DFT results

Nickel at the boron position in cubic boron nitride (neutral defect with 3 unpaired electrons) was studied in PBEsol (remark: its small supercell probably lowers the symmetry; from a small supercell, whose images affect the defect strongly), where its smallest eigenvalue of the on-site force-constant matrix of Ni equals 29.3 eV/Å², its on-site force constant of Ni along the intermediate principal axis equals 29.3 eV/Å² and its on-site force constant of Ni along the stiffest direction equals 29.6 eV/Å².
Ni on C's site in C (space group Fd-3m) (charge +1, 1 unpaired electron) was studied in r²SCAN (remark: rough, as its spin state depends on the k-points; rough, as a distortion around the defect is nearly unstable), where its smallest eigenvalue of the on-site force-constant matrix of Ni equals 29.0 eV/Å², its on-site force constant of Ni along the intermediate principal axis equals 29.0 eV/Å² and its on-site force constant of Ni along the stiffest direction equals 41.2 eV/Å².
Ni on Mg's site in MgO (space group Fm-3m) (charge +2) was studied in PBEsol, where its Ni self-force constant (same in all directions) equals 28.8 eV/Å².
Within r²SCAN, a nickel interstitial in silicon (uncharged) (remark: rough, as an atom is too loosely held to be harmonic) is found to have a smallest eigenvalue of the on-site force-constant matrix of Ni of 1.1 eV/Å², an on-site force constant of Ni along the intermediate principal axis of 8.2 eV/Å² and an on-site force constant of Ni along the stiffest direction of 8.2 eV/Å².
A nickel interstitial in α-aluminium oxide (q = +2, 2 unpaired spins) was studied in r²SCAN, where its smallest eigenvalue of the on-site force-constant matrix of Ni equals 22.6 eV/Å², its on-site force constant of Ni along the intermediate principal axis equals 22.6 eV/Å² and its on-site force constant of Ni along the stiffest direction equals 31.7 eV/Å².
Within HSE06, nickel at the gallium position in beta-gallia (space group C2/m) (octahedral Ga site, charge -1, 2 unpaired electrons) is found to have a smallest eigenvalue of the on-site force-constant matrix of Ni of 11.0 eV/Å², an on-site force constant of Ni along the intermediate principal axis of 15.2 eV/Å² and an on-site force constant of Ni along the stiffest direction of 15.5 eV/Å².
Nickel at the gallium position in gallium(III) arsenide (q = -1, 2 unpaired spins) was studied in PBEsol (remark: its small supercell probably lowers the symmetry; from a small supercell, whose images affect the defect strongly; sensitive to a small gap between the defect's levels), where its smallest eigenvalue of the on-site force-constant matrix of Ni equals 8.6 eV/Å², its on-site force constant of Ni along the intermediate principal axis equals 8.6 eV/Å² and its on-site force constant of Ni along the stiffest direction equals 10.3 eV/Å².